{"formula": "Ba2Cu6As5", "sg": "I4/mmm, #139", "xc": "r2SCAN", "electrons per atom (filled shells, As 4p)": 4.3, "band centre from the Fermi level (filled shells, As 4p) [eV]": -3.15}
{"formula": "Zn4O3S", "sg": "I-42m, #121", "xc": "r2SCAN", "electrons per atom (filled shells, Zn 3d)": 9.9, "band centre from the valence band top (filled shells, Zn 3d) [eV]": -5.18, "electrons per atom (filled shells, O 2p)": 5.4, "band centre from the valence band top (filled shells, O 2p) [eV]": -3.14, "electrons per atom (filled shells, S 3p)": 5.3, "band centre from the valence band top (filled shells, S 3p) [eV]": -2.34}
{"formula": "Na3In3HfS8", "sg": "R-3m, #166", "xc": "r2SCAN", "electrons per atom (filled shells, In 5s)": 0.9, "band centre from the valence band top (filled shells, In 5s) [eV]": -5.69, "electrons per atom (filled shells, In 5p)": 1.5, "electrons per atom (filled shells, Hf 5d)": 2.4, "electrons per atom (filled shells, S 3p)": 4.8, "band centre from the valence band top (filled shells, S 3p) [eV]": -1.71}
{"formula": "C12H22Co5O14", "sg": "P-1, #2", "xc": "r2SCAN+rVV10", "electrons per atom (filled shells, Co 3d)": 7.2, "band centre from the valence band top (filled shells, Co 3d) [eV]": -1.96, "electrons per atom (filled shells, H 1s)": 0.6, "band centre from the valence band top (filled shells, H 1s) [eV]": -6.28, "electrons per atom (filled shells, C 2p)": 2.6, "band centre from the valence band top (filled shells, C 2p) [eV]": -6.24}
{"formula": "Sr2NiPt", "sg": "Amm2, #38", "xc": "r2SCAN", "electrons per atom (filled shells, Ni 3d)": 9.1, "band centre from the Fermi level (filled shells, Ni 3d) [eV]": -1.26, "electrons per atom (filled shells, Pt 5d)": 9.4, "band centre from the Fermi level (filled shells, Pt 5d) [eV]": -3.17}
{"formula": "Y2FeRh2Ir2B4", "sg": "Fmmm", "xc": "r2SCAN", "electrons per atom (filled shells, Ir 5d)": 7.8, "band centre from the Fermi level (filled shells, Ir 5d) [eV]": -4.16, "electrons per atom (filled shells, B 2p)": 2.5, "band centre from the Fermi level (filled shells, B 2p) [eV]": -4.25}
{"formula": "Cs3AuSe2", "sg": "R-3c, #167", "xc": "r2SCAN+rVV10", "electrons per atom (filled shells, Cs 5p)": 6.0, "band centre from the valence band top (filled shells, Cs 5p) [eV]": -8.55, "electrons per atom (filled shells, Au 5d)": 9.6, "band centre from the valence band top (filled shells, Au 5d) [eV]": -3.13, "electrons per atom (filled shells, Se 4p)": 5.2, "band centre from the valence band top (filled shells, Se 4p) [eV]": -1.19}
{"formula": "MgSb2H4F16", "sg": "P-1", "xc": "r2SCAN+rVV10", "electrons per atom (filled shells, F 2p)": 5.6, "band centre from the valence band top (filled shells, F 2p) [eV]": -1.57}